Calculated properties

HSE06 run on gallium vacancy near the interface of SiO2 with the two polar faces of GaN, 5.9 Å into the GaN from interface 1, the Ga face, (0001), of GaN against SiO2, at a site bonded to 4 N (remark: one site in one model; this method missed its lab check) finished: transition level above valence band of GaN (0/-1) = 1.30 eV, transition level below conduction band of GaN (0/-1) = 1.91 eV, transition level above valence band of amorphous SiO2 (0/-1) = 2.32 eV, transition level below conduction band of amorphous SiO2 (0/-1) = 5.15 eV
TASK run on interstitial H near the interface of Al2SiO5 on GaN(0001), 1.8 Å into the amorphous Al2SiO5 from interface 1, the Ga face, (0001), of GaN against Al2SiO5, bonded to 1 O at charge +1, bonded to 1 Si at charge -1 (remark: one site in one model; includes a wider rearrangement of the stack; not converged with the cell's size; its depth differs with its charge; the same calculation in HSE06 missed its lab check) finished: transition level above valence band of GaN (+1/-1) = 2.54 eV